Calculated properties

electron-attachment-induced dissociation of gaseous SnI into Sn⁻ and a neutral iodine atom
functional: ωB97M-V//ωB97X-D3(BJ)
remark: not checked against measurements
thermodynamic threshold energy at 0 K: 1.55 eV

amorphous InGaZnO4 of low density (5.53 g/cm³), nearest metal to an H on metal at an O vacancy holding two H (charge 0)
functional: HSE06 on r²SCAN geometries
remark: such values missed their lab check; a learned potential made the glass; some sites include a lasting rearrangement of the glass
greatest absolute value of e²qQ/h (C_Q) for ⁷¹Ga among 6 such sites occupied by gallium: 25.2 MHz
std. dev. (1σ) of abs(C_Q) for ⁷¹Ga over 6 sites where the atom is Ga: 6.4 MHz

clean Si(001)-2×1, reaction SiH3CH3(g) → SiH2CH3* + H* (dissociative adsorption; SiH2CH3 goes to the C atom and H to the Si atom) at the two atoms of one dimer (bare Si and bare C), 2.36 nm² cell
functional: transition-state theory on HSE06-D3(BJ)//r²SCAN+rVV10
remark: r2SCAN+rVV10 missed its lab check on barriers
log10 of the surface reaction rate constant in s⁻¹, starting from the adsorbed state, at 1000 °C: 11.6

otherwise clean (10-10)-oriented GaN surface, reaction Ga(CH3)2* → GaCH3* + CH3* (decomposition of an adsorbed fragment; the group's CH3 moves to a surface Ga atom that is three or more bonds from its site, and its Ga atom bonds to a surface N atom that is two bonds from its site) at two bonded surface atoms (Ga-H and N-Ga(CH3)2), 1.32 nm² cell
functional: RPBE//r²SCAN+rVV10
remark: r2SCAN+rVV10 missed its lab check on barriers
E_a: 0.32 eV
backward reaction barrier: 0.52 eV

the reaction cyclo[C(CH2CH3)CH2CH2CH2CH2]* → cyclo[C(CH2CH3)CH2CH2CH2CH]* + H* on Ru(10-11)
functional: rev-vdW-DF2
remark: this method missed its lab check
activation energy (E_a) relative to the adsorbed reactant state: 0.01 eV

F-43m SiGe host with tin incorporated at 3.7% of the silicon lattice positions (8.7×10²⁰ cm⁻³), ordered alloy, periodic array of neutral dopants, at the undoped r2SCAN lattice, no spin-orbit coupling
functional: TASK on r²SCAN geometries
remark: not checked against measurements
shift of the valence band maximum on doping, referenced to the host atomic cores: 0.055 eV
VBM spectral weight: 97 %
Sn contribution to the valence band maximum: 4.6 %
ΔE_C on doping (host-core aligned): 0.002 eV
retained spectral weight at the conduction band minimum (CBM): 98 %
Sn share of the CB edge: 1.9 %

bare GaAs(110), reaction Ga(CH3)3(g) → Ga(CH3)2* + CH3* (dissociative adsorption; Ga(CH3)2 goes to the As atom and CH3 to the Ga atom) at two top atoms that surface each other across a trough (bare Ga and bare As), 1.35 nm² cell
functional: r²SCAN+rVV10
remark: this method missed its lab check on barriers; a lower path may exist; no saddle was found
ΔE‡ (from the start of the path): 0.00 eV

reaction Si2H6* → 2 SiH3* on Si-terminated C49-TiSi2(021) (axes a < c < b)
functional: harmonic transition-state theory on rev-vdW-DF2
remark: this method missed its lab check on barriers; the path may rise further; only an estimate, as no saddle converged; further bonds break past the saddle
base-10 logarithm of the forward reaction rate constant in s⁻¹ at 200 °C: 10.5
base-10 logarithm of the forward reaction rate constant in s⁻¹ at 300 °C: 10.8
base-10 logarithm of the forward reaction rate constant in s⁻¹ at 400 °C: 11.1
log10 of the site-normalized backward rate constant in s⁻¹ at unit coverages, 300 °C: -2.1
log10 of the fraction of gas-phase collisions with the surface that lead to reaction at 300 °C: -2.0

SiH2 adsorption complex on OH-covered amorphous Al2O3, with 7.2 OH groups/nm², coverage 0.90 per nm², reacted: SiOH3 (with OH from the surface, on Al)
functional: RPBE-D3//r²SCAN+rVV10
remark: not checked against measurements; one small patch, and a learned potential made the glass; the surface is metastable, as it has a lower form; other products may be lower
energy change on reactive adsorption of the gas-phase molecule (negative if exothermic): -2.12 eV

trigonal Ta2C (ditantalum carbide) (space group P-3m1), H_i diffusion, at the highest saddle for diffusion within the (001) plane, H next to 3 Ta
functional: DFT (r2SCAN)
remark: rough, from a coarse k-mesh
relaxation volume ΔV_rel: 2.4 Å3

amorphous In-Ga-Zn-O (In:Ga:Zn = 3:1:1), Ga atom (bonded to 4 O; 3.08 Å from the defect) at an O vacancy (charge +2; the missing O was bonded to 2 In and 1 Zn; nearest metals In at 2.6 Å, In at 2.6 Å, Zn at 2.9 Å, Ga at 3.1 Å and In at 3.5 Å)
functional: HSE06 on r²SCAN geometries
remark: such values missed their lab check; a learned potential made the glass; includes a lasting rearrangement of the glass
quadrupole interaction constant C_Q of the ⁷¹Ga nucleus: -16.8 MHz

aqueous cleavage of the Si-O bond of Si(CH3)-O at a corner of the cage Si4O6, whose other corners bear H (a cluster model of a low-k organosilicate) by H3PO4, 3 further explicit waters, etchant at 1 mol/L, associative path
functional: LC-ωPBE-D3(BJ)/SMD//B3LYP-D4
remark: this method missed its lab check; the change with temperature is unreliable
log10 of the per-bond transition state theory rate in s⁻¹ at 80 °C in 1 M etchant: 1.4
log10 of the per-bond transition state theory rate in s⁻¹ at 160 °C in 1 M etchant: 1.5

cubic W (wolfram) (space group Im-3m), random substitution of tungsten by aluminum, 3.0 per 100 lattice sites, atoms at rest, averaged over directions
functional: LDA + Kubo-Greenwood on PBEsol geometries
remark: not checked against measurements; spin-orbit coupling, which is left out, would probably raise it
ρ_0: 20.9 μΩ-cm
specific residual resistivity of the defects ρ_0/c: 7.0 μΩ cm per % of sites

P substituting for In near the interface of Al2O3 with In-terminated InP(001), 0.9 Å into the InP from interface 1, the upper cation-terminated (001) face of InP against Al2O3, at a site bonded to 3 O + 2 P, Fermi level at the VBM of InP, against black P and tetragonal In
functional: DFT (r2SCAN)
remark: one site in one model; a charge may be bound only by the small cell; not checked against measurements
E^f (q = -2): 4.95 eV

clean CoSi2(111) with the surface stacking sequence Si/Co/Si, N atom (bonded to 2 C and Si, and to Si of the surface; one of 2 alike) of intact adsorbed SiH(NMe2)3, coverage 0.91 per nm²
functional: r²SCAN on r²SCAN+rVV10 geometries
remark: at best metastable, as a reacted form is lower
atoms-in-molecules (AIM) charge on N in the ground state: -1.58 e

bare NiSi(010), in the setting Pnma, whose b is the shortest axis, F atom (bonded to Si of the surface) of reacted CF2 (split into CF (on Ni and Si) and F (on Si)), coverage 0.89 per nm²
functional: RPBE ΔSCF on r²SCAN+rVV10 geometries
remark: not checked against measurements; the thin slab distorts; the surface is metastable, as it has a lower form; other products may be lower
F 1s binding energy plus the adsorbate-free surface's work function minus the 1s binding energy of F bonded to C in gaseous CF2: -5.90 eV